DFT results

Formula & Symmetry & System & Method & Remark & Formation energy E$_f$ [eV] \\
\hline
Al$_5$Ta$_3$ & Pmmm & neutral vacancy on the Al sublattice (VAl) (site 2 of 4), supercell size: 32 atoms, chemical potential limit: Al-rich & rSCAN & doubtful: it includes the strain energy of another functional's geometry & 1.60 \\
monoclinic GaTe & C2/m & neutral Ga-on-Te antisite (site 2 of 3), 36-atom cell, Ga-rich & PBE+D3(BJ) & - & 1.31 \\
rhombohedral Al$_2$InGaO$_6$ & R3 & neutral Al-on-Ga antisite, 40-atom cell, μ$_i$ = μ$_i$(pure element) & LAK & doubtful: it includes the strain energy of another functional's geometry & -2.77 \\
AlB$_3$N$_2$P$_2$ & Cm & neutral vacancy on the P sublattice (VP) (3-fold site), 32-atom supercell, elemental reference states & PBE+D3(BJ) & - & 2.09 \\